Computed values

compound, theory, Hirshfeld charge on Rh in the product [e]
gas-phase oxidative addition Rh(EtCp)(CO) + SiH4 → RhH(EtCp)(SiH3)(CO), ωB97X-D3(BJ), 0.24